1. reaction Ir(Me-amd)(CO)2* → Ir(CO)2* + Me-amd* on Ir(111) precovered with 11.2 Al per nm², 1.61 nm² cell, Me-amd: N,N'-dimethylacetamidinate: harmonic transition-state theory on r²SCAN+rVV10//rev-vdW-DF2 (remark: the same calculation in rev-vdW-DF2 missed its lab check on clean surfaces' barriers; the surface itself rearranges; an adsorbed state may be short-lived; the search may have missed a lower arrangement of the layer; may be too fast, as any rise to the separated fragments isn't counted) log10 of the forward rate constant in s⁻¹ (200 °C) 11.8, log10 of the forward rate constant in s⁻¹ (300 °C) 12.0, log10 of the forward rate constant in s⁻¹ (400 °C) 12.2
2. the reaction Ru(acac)2(CO)2* → Ru(acac)(CO)2* + acac* on Ru(10-15), acac: acetylacetonate: harmonic transition-state theory on RPBE//rev-vdW-DF2 (remark: the barrier may be far too high, as the path may not begin at the reactant's lowest pose; DFT didn't follow the whole path) log10 of the forward rate constant in s⁻¹ (200 °C) 6.7, log10 of the forward rate constant in s⁻¹ (300 °C) 7.8, log10 of the forward rate constant in s⁻¹ (400 °C) 8.5
3. elementary step cyclo[C(O)CCH<sub>2</sub>CHCHCHCHCH]* + O* -> cyclo[C(O)CCH<sub>2</sub>CHCHCCHCH]* + OH* on the Rh(100) surface: harmonic transition-state theory on optB88-vdW//rev-vdW-DF2 (remark: the same calculation in rev-vdW-DF2 missed its lab check on barriers; a lower path, on which other bonds change too, may exist) log10 of the forward rate constant in s⁻¹ (200 °C, per site at unit coverages) -0.6, log10 of the forward rate constant in s⁻¹ (300 °C, per site at unit coverages) 1.7, log10 of the forward rate constant in s⁻¹ (400 °C, per site at unit coverages) 3.3, log10 of the backward rate constant in s⁻¹ (300 °C, per site at unit coverages) 0.0
4. reaction MoH2(cyclo[CCHCHCHCH])(Cp)* → MoH2(Cp)* + cyclo[CCHCHCHCH]* on Mo(110): harmonic transition-state theory on r²SCAN+rVV10//rev-vdW-DF2 (remark: the same calculation in rev-vdW-DF2 missed its lab check on barriers; an adsorbate's ring lies on the surface, and has nearly left its metal) log10 of the forward rate constant in s⁻¹ (200 °C) 4.5, log10 of the forward rate constant in s⁻¹ (300 °C) 6.0, log10 of the forward rate constant in s⁻¹ (400 °C) 7.0